First-principles data

formula	symmetry	functional	c44 [GPa]	Poisson's ratio (Hill)	polycrystalline longitudinal sound velocity [km s⁻¹]	polycrystalline transverse sound velocity [km s⁻¹]	elastic-constant Debye temperature TD [K]
Cu2Al7	P-31m	EAM (force field)	33.46	0.334	6.235	3.110	415.4
Al3 Co1 Nb3 Si2	P-62m	MACE-MPA-0 (machine-learned potential)	112.4	0.330	6.964	3.508	476.5
Mg3Si2	P4/mbm	PET-OMat-S (machine-learned potential)	23.11	0.288	6.697	3.652	452.8
C2 Nb4 P1 S1	P-6m2	SevenNet-l3i5 (machine-learned potential)	76.89	0.327	6.228	3.156	437.6